Calculated properties

At the optB88-vdW on rev-vdW-DF2 geometries level, an ordered monolayer of the phosphonic acid C6H6F9O3P (R-PO(OH)2 → RPO3H* + ½ H2, R = 1H,1H,2H,2H-perfluorohexyl) on pristine (111) facet of Pt (2.5 molecules per nm², 1 per cell) (remark: this kind of calculation missed its lab check; such changes were mostly too negative; noisy by about 0.05 eV) shows a work-function modification Δϕ due to the coating of -0.18 eV.